DFT results

Formula & Case & Functional & Remark & Energy relative to the polar o-phase (Pca2_1) film [meV per formula unit] \\
\hline
tetragonal (P42/nmc) HfO2 with Er on 6.25% of the cation sites and compensating vacancies on 1.56% of the O sites & clamped to the polar phase's (111) plane at -2% biaxial strain, in its own lowest orientation, one quasi-random Hf30Er2O63 cell & DFT-PBEsol & the same calculation in r2SCAN+rVV10 missed its lab check; the tetragonal cell is distorted, and is tetragonal only on average & 15.7 \\